DFT results

formula; system; method; remark; bond distance R(Ru–H) [angstrom]; length of the shortest ruthenium–ruthenium bond [angstrom]; maximum Ru–Ru bond length [angstrom]; Ru–P bond length to the adsorbate [angstrom]
adsorbate-free Ru(0001); "surface Ru atom (bonded to H and 9 Ru, and to P of the adsorbate; 0.1 Å above the adsorbate-free surface's top heavy atom; one of 3 alike) beside reacted PH3 (split into P (on Ru) and 3 × H (on Ru)), adsorbate coverage of 0.99 per nm²"; r2SCAN+rVV10; other products may be lower; 1.83; 2.61; 2.84; 2.28